formula, space group, system, functional, work function [eV]
ordered Hf2.5Ti0.5Rh2, No. 123, "(1 1 0) surface, 9.2 Å thick film", r²SCAN, 3.99